{"formula": "trigonal BaGa₂Ge₂", "sg": "P3̄m1", "case": "Cu_Ge, 16.7% Cu doping", "xc": "BEEF-vdW", "density of states within about 0.4 eV of the Fermi level [states/eV per atom]": 0.344}
{"formula": "triclinic CoPd₂GeSb₇", "sg": "P1", "xc": "r2SCAN", "density of states within about 0.4 eV of the Fermi level [states/eV per atom]": 0.381}
{"formula": "Sr2As3P3", "sg": "Cm", "xc": "LDA", "density of states within about 0.4 eV of the Fermi level [states/eV per atom]": 0.120, "energy of mixing from SrP3 and SrAs3 in the C2/m structure [meV/atom]": 32.88}
{"formula": "hexagonal Y₂Ni₂Te", "sg": "P6̄m2", "case": "neutral V_Ni (site 1 of 2), 35-atom simulation cell", "xc": "PBEsol", "density of states within about 0.4 eV of the Fermi level [states/eV per atom]": 0.749}
{"formula": "cubic PtBiSe", "sg": "P2₁3", "case": "Pb_Bi, 1/8 substitution", "xc": "PBEsol", "density of states within about 0.4 eV of the Fermi level [states/eV per atom]": 0.426}
{"formula": "La2Zn6Ge3", "sg": "P-62m", "case": "In substituting for Zn (7-fold site), 1 in 18", "xc": "PBEsol", "density of states within about 0.4 eV of the Fermi level [states/eV per atom]": 0.229}
{"formula": "trigonal Ag₃O", "sg": "P3̄1m", "case": "neutral V_O, 24-atom simulation cell", "xc": "r2SCAN", "density of states within about 0.4 eV of the Fermi level [states/eV per atom]": 0.134}
{"formula": "orthorhombic HfTiBi", "sg": "Pnma", "xc": "PBEsol", "density of states within about 0.4 eV of the Fermi level [states/eV per atom]": 0.812, "shear modulus (Hill average) [GPa]": 50.38, "Young's modulus (Hill average) [GPa]": 131.6, "Poisson's ratio (Hill average)": 0.306, "longitudinal speed of sound in a polycrystal [km/s]": 3.951, "transverse speed of sound in a polycrystal [km/s]": 2.088}
{"formula": "NiAs-type SnCu", "case": "As_Cu, 12.5% As doping", "xc": "r2SCAN+D3(BJ)", "density of states within about 0.4 eV of the Fermi level [states/eV per atom]": 0.350}
{"formula": "Pd3NiGa4", "sg": "R3", "xc": "mBEEF", "density of states within about 0.4 eV of the Fermi level [states/eV per atom]": 0.308}
{"formula": "orthorhombic ScNiGa", "sg": "Imma", "xc": "PBEsol", "density of states within about 0.4 eV of the Fermi level [states/eV per atom]": 0.726}
{"formula": "Y8Bi3SbTe4", "sg": "R-3m", "case": "Br substituting for Te (site 1 of 2), 1 in 8", "xc": "r2SCAN", "density of states within about 0.4 eV of the Fermi level [states/eV per atom]": 0.438}
{"formula": "FePt2Ni", "sg": "P4/mmm", "case": "Co substituting for Fe, 1 in 8", "xc": "BEEF-vdW", "density of states within about 0.4 eV of the Fermi level [states/eV per atom]": 0.959, "spin polarisation near the Fermi level [%]": -56.31, "net spin moment of the cell [μB]": 36.66, "largest spin moment on one atom [μB]": 3.149}
{"formula": "trigonal PtPd₂Te₆", "sg": "P3̄m1", "xc": "optB88-vdW", "density of states within about 0.4 eV of the Fermi level [states/eV per atom]": 0.491}
{"formula": "D03 Fe3Ga", "sg": "Fm-3m", "xc": "HSE06", "remark": "doubtful: the average over energy may be far from the value at the Fermi level itself, and can even change the other way", "density of states within about 0.4 eV of the Fermi level [states/eV per atom]": 0.425, "spin polarisation near the Fermi level [%]": -48.77}
{"formula": "tetragonal La₄Cu₈Ge₂Sb₅P", "sg": "I4̄2m", "xc": "HSE06", "density of states within about 0.4 eV of the Fermi level [states/eV per atom]": 0.140, "energy of mixing from La2Cu4GeSb3 and La2Cu4GeP3 in the P-4m2 structure [meV/atom]": 0.849}